Calculated properties

compound & symmetry & method & result \\
\hline
orthorhombic NiPd3Ga2 & No. 72 & r2SCAN meta-GGA & volume-normalised absorption cross-section of a small spherical particle in water over 400–700 nm 18 μm²/μm³; volume-normalised absorption cross-section of a small spherical particle in water over 700–1350 nm 7.6 μm²/μm³ \\
orthorhombic TlCeCuS3 & No. 63 & r2SCAN meta-GGA & Cu 3d orbital occupancy per atom 9.7; normalized first moment of the occupied Cu 3d projected density of states about the VBM -1.94 eV; S 3p orbital occupancy per atom 4.6; normalized first moment of the occupied S 3p projected density of states about the VBM -2.48 eV \\